Crystal & System & Theory & Remark & Result \\
\hline
hydroxylated monoclinic HfO2(-111), with 2.3 terminal OH and 2.3 bridging OH per nm² & surface O atom (bonded to Hf, and to Sb of the adsorbate; accepting an H bond from O; level with the adsorbate-free surface's top heavy atom) beside the adsorbed product of the step O-H* + Sb(NMe2)3 → O-Sb(NMe2)2* + HNMe2, coverage 0.76 per nm² & PBEsol ΔSCF on r2SCAN+rVV10 geometries & its lab check passed, but had no case like this; the product may have lower forms; less sure, as electrons probably drifted into a level that the hole pulls down & core-level O 1s binding energy (from the vacuum level of the adsorbate-free surface, calibrated to one measured line) 535.61 eV; core-level O 1s binding-energy shift (relative to the substrate's own line) 0.26 eV \\
clean m-ZrO2(-111) & O atom (in CH3O; bonded to C, and to 2 Zr of the surface) of reacted SiMe3(OMe) (split into C3H9Si (on O) and CH3O (on Zr)), coverage 0.75 per nm² & r2SCAN ΔSCF on r2SCAN+rVV10 geometries & its lab check passed, but had no case like this; other products may be lower & core-level O 1s binding energy (from the vacuum level of the adsorbate-free surface, calibrated to one measured line) 535.97 eV; core-level O 1s binding-energy shift (relative to the substrate's own line) 0.82 eV; initial-state part of the O 1s shift (relative to the substrate's own line) 0.03 eV; final-state (screening) part of the O 1s shift (relative to the substrate's own line) 0.79 eV \\
hydroxyl-terminated α-Al2O3(0001) at a bridging OH coverage of 15.3 nm⁻² & surface O atom (bonded to H and Al, and to Al of the adsorbate; 0.2 Å above the adsorbate-free surface's top heavy atom) beside the adsorbed product of the step O-AlMeCl* + O3 → O-AlCl(CH2-OOOH)* (earlier: AlMe2Cl monomer binds at O-H and loses Me as CH4), coverage 0.73 per nm² & r2SCAN ΔSCF on r2SCAN+rVV10 geometries & its lab check passed, but had no case like this; the product may have lower forms & core-level O 1s binding energy (from the vacuum level of the adsorbate-free surface, calibrated to one measured line) 536.71 eV; core-level O 1s binding-energy shift (relative to the substrate's own line) 2.47 eV; initial-state part of the O 1s shift (relative to the substrate's own line) 1.86 eV; final-state (screening) part of the O 1s shift (relative to the substrate's own line) 0.61 eV \\
hydroxylated anatase TiO2(001), with 4.7 terminal OH per nm² & surface O atom (bonded to H and Ti, and to In of the adsorbate; donating an H bond to O; 0.1 Å below the adsorbate-free surface's top heavy atom) beside intact adsorbed InMe3, coverage 0.78 per nm² & PBEsol ΔSCF on r2SCAN+rVV10 geometries & its lab check passed, but had no case like this; the real surface's full reconstruction is left out & core-level O 1s binding energy (from the vacuum level of the adsorbate-free surface, calibrated to one measured line) 536.42 eV; core-level O 1s binding-energy shift (relative to the substrate's own line) 0.74 eV \\
β-Si3N4(0001) with 6.0 Si-H and 6.0 NH per nm² & O atom (in HO2; bonded to H and O; donating an H bond to N) of reacted O2 (turned into HO2 (with H from the slab, on Si)), coverage 0.67 per nm² & PBEsol ΔSCF on r2SCAN+rVV10 geometries & its lab check passed, but had no case like this; other products may be lower; less sure, as electrons probably drifted into a level that the hole pulls down & core-level O 1s binding energy (from the vacuum level of the adsorbate-free surface, calibrated to one measured line) 537.41 eV \\